Calculated properties

V_O defect in amorphous Sn-Zn oxide, Sn/Zn = 2/1, average over sites
functional: HISS
remark: a learned potential made the glass; leaves out levels buried in the valence band, so may be too shallow; some of its traps are shallow in r2SCAN, and may ionise in a larger cell
filled Kohn-Sham defect level relative to the conduction band minimum, charge 0: -1.46 eV

an O vacancy in amorphous In-Si-Zn oxide (In:Si:Zn = 3:1:2), mean over sites
functional: DFT (r2SCAN)
remark: a learned potential made the glass; probably too shallow; leaves out levels buried in the valence band, so may be too shallow; some of its traps are shallow in r2SCAN, and may ionise in a larger cell
filled Kohn-Sham defect level relative to the conduction band minimum, charge 0: -0.67 eV